MS-PBEl predicts that the (10-10) surface of LaY2In6 (space group P6/mmm) (14.7 Å film) has a work function of 4.0 eV. DFT (LDA) gives ZrTeSe₄ (space group No. 10) a hole mass (harmonic mean over directions) of 0.145 m_e.